La3CuSnSe7 (P63), +1% biaxial strain in the (0001) plane by r2SCAN → energy relative to the unstrained structure 1.177 meV per atom, average in-plane stress (tensile positive) 0.742 GPa
Pb2YNbO6 (C2/m), +0.8% biaxial strain in the (001) plane by PBEsol → V/N 14.2 Å3/atom
HfMnPtRh (F-43m) by LAK (remark: doubtful: it includes the strain energy of another functional's geometry) → formation enthalpy -0.88 eV atom⁻¹
Pd5AgSe (P4/mmm) by SevenNet-0 (machine-learned potential) → V/N 16.6 Å3/atom
Mg2ZrSnO6 (R3) by AM05 → formation enthalpy -2.57 eV atom⁻¹
FeNi2Ag (P4/mmm), on the lattice of FePd2Ag by PBEsol+DMFT → maximum long-time d-shell magnetic moment in the paramagnetic phase 2.592 μ_B, largest instantaneous d-electron local moment 2.794 μ_B
PtNi2CuAl4 (P4mm) by PBEsol → formation enthalpy -0.63 eV atom⁻¹
Ti2NbPt (Ama2) by MACE-MPA-0 (machine-learned potential) → minimum optical phonon frequency ω_min at the Γ point (imaginary modes negative) 84.67 cm-1